crystal, symmetry, method, calculated electronic band gap [eV]
CaIrF6·2H2O, "P21/c, no. 14", HSE06, 2.21
Sr(OH)Br·4H2O, P-1, r2SCAN+rVV10, 4.65
Sr2Mn2CmO7, "I4/mmm, no. 139", HSE06, 0.00
K2InPuBr6, P21/c, HSE06, 2.60
Cr3Fe4, "I4/mmm, no. 139", r2SCAN, 0.00
Fr2ZnSe2, "Ibam, no. 72", HSE06, 2.72
Zr6O2N, "Pnnm, no. 58", HSE06, 0.00
FrHgAs, "P63/mmc, no. 194", HSE06, 0.00
K2AgNbO4, "I-4, no. 82", HSE06, 3.53
NaCuAlF6, "P-31c, no. 163", r2SCAN, 1.11
zinc blende beryllium polonide, -, HSE06, 2.24
LaMnCrO6, P-31c, HSE06, 1.99
KCo5Se8, "C2/m, no. 12", HSE06, 0.55
CuRuTaO6, "P42nm, no. 102", HSE06, 1.40
FrNiGaF6, "Imma, no. 74", HSE06, 5.81
Ag2CuPtO4, P2/m, HSE06, 1.82
KSr2TiCl8, P2/m, HSE06, 2.78
Fe3Rh5, "Cmmm, no. 65", r2SCAN, 0.00
La2ScTiS6, "P21/c, no. 14", HSE06, 1.90
CmPoBr, "P4/nmm, no. 129", r2SCAN+rVV10, 0.49
RbCO2N5, "Cc, no. 9", HSE06, 4.27
Li3CuAl2O6, "C2/m, no. 12", HSE06, 3.01
K2HfI2Br4, "I4/mmm, no. 139", HSE06, 3.67
C15H19ClN2Pd, "P-1, no. 2", HSE06, 3.43